compound	system	theory	remark	result
ferroelectric Pca2_1 Hf0.5Zr0.5O2(001) film sandwiched between Ag(111) electrodes under short-circuit conditions	8 cation planes thick, ordered alloy, fcc Ag strained to fit the film, abrupt single-domain model, polarization counted from cubic fluorite, at the interface that the polarization points away from	r2SCAN+rVV10	not checked against measurements	density of atomic contacts across the interface between film-side O and electrode-side Ag 13.9 per nm²; smallest interatomic separation between film-side O and electrode-side Ag 2.17 Å; average O(film)–Ag(electrode) contact distance 2.34 Å; density of atomic contacts across the interface between film-side Zr and electrode-side Ag 7.6 per nm²; smallest interatomic separation between film-side Zr and electrode-side Ag 3.41 Å; average Zr(film)–Ag(electrode) contact distance 3.61 Å
Ag(001)/P4mm-BaTiO3(001)/Ag(001) junction in short circuit	17 cation planes thick, ending in TiO2, fcc Ag strained to fit the film, abrupt single-domain model, at the interface that the polarization points away from	r2SCAN+rVV10	not checked against measurements	density of atomic contacts across the interface between film-side O and electrode-side Ag 12.7 per nm²; smallest interatomic separation between film-side O and electrode-side Ag 2.35 Å; average O(film)–Ag(electrode) contact distance 2.35 Å; density of atomic contacts across the interface between film-side Ti and electrode-side Ag 25.4 per nm²; smallest interatomic separation between film-side Ti and electrode-side Ag 3.19 Å; average Ti(film)–Ag(electrode) contact distance 3.19 Å